DFT results

According to rev-vdW-DF2, HfGe5N8 [R-3m] has a formation energy of -0.3 eV/atom.

According to r2SCAN+rVV10, barium monoferrite (BaFe2S4) [I4/m] ((001)-plane biaxial strain: +2.4%) (remark: doubtful) has a mean electron effective mass of 2.94 m_e.

According to DFT-PBEsol, HfNbO4 [P-4m2] ([100] axis strained uniaxially by -1.5%) has a volume of 10 Å³/atom.

According to MACE-MPA-0 (machine-learned potential), ordered Ba0.5Ca0.5Hf0.5Ti0.5O3 [I-4] ((001)-plane biaxial strain: -1.5%) has an energy relative to the unstrained cell of 5.365 meV/atom and a mean in-plane stress, positive in tension of -4.377 GPa.

According to WC, CoPt3Ge2Si2 [Pm] (remark: doubtful: it includes the strain energy of another functional's geometry) has a formation energy of -0.6 eV/atom.

At the PET-MAD-S 1.6 (machine-learned potential) level, Ti2RuFeO6 [R3] (-2.25% [11-20] uniaxial strain, lateral dimensions fixed) shows an energy relative to the unstrained cell of 5.054 meV/atom and a uniaxial stress, positive in tension of -7.491 GPa.

At the DFT (LDA) level, In3AlN4 [Pm] (+2% uniaxial strain along [100]) (remark: doubtful: the gap is so narrow that the bands may be inverted) shows a mean electron effective mass of 0.06 m_e.

According to DFT-PBE, Cs2O [R-3m] ([1-100] axis strained uniaxially by +3%) (remark: doubtful) has a mean electronic relative permittivity of 4.560 and a long-wavelength refractive index (mean over directions) of 2.135.

According to DFT (LDA), TiAlO3 [R3c] (using the AlInO3 cell parameters) has a density of states within about 0.2 eV of the Fermi level of 0.553 states/eV per atom, a spin polarisation near the Fermi level of 98.26 % and a largest spin moment on one atom of 0.691 μB.

At the DFT-PBEsol level, ordered ZnS0.2Te0.8 [R3m] ((0001)-plane biaxial strain: +1.2%) shows a lattice constant a of 4.252 Å, a lattice constant c of 50.96 Å, a density of 5.429 g/cm³, a mean distance to the nearest neighbour of 2.547 Å, a shortest distance from Te to its first shell of neighbours of 2.612 Å and a longest distance from Te to its first shell of neighbours of 2.628 Å.

According to DFT-PBEsol, AuBS2 [I-42d] (on the lattice of AgBS2) has a calculated band gap of 1.2 eV.

At the EAM (force field) level, CoPt2Al [R3m] shows a lowest optical phonon at the zone centre (negative if imaginary) of 60.05 cm⁻¹.

According to SCAN, SrPbTi2O6 [P4/mmm] has a calculated smallest direct gap of 2.432 eV.

At the PET-MAD-S 1.6 (machine-learned potential) level, ordered Mg0.5Hg0.5S [P-4m2] shows a volume of 24 Å³/atom.

According to DFT (r2SCAN), 6H-GeC (relaxed from P63mc) has a volume of 12 Å³/atom.

At the PBE0@PBE level, ordered YTa0.5Nb0.5O4 [P2] (at 8 GPa) shows a calculated band gap of 6.3 eV.